Simulation summary

In(101) [I4/mmm]/FeRh(110) [Pm3̄m] interface, fit 3 by r2SCAN+rVV10 → interfacial work of separation 2.35 J m⁻², shortest film–substrate distance 2.61 Å, Φ(In) − Φ(FeRh) -0.969 eV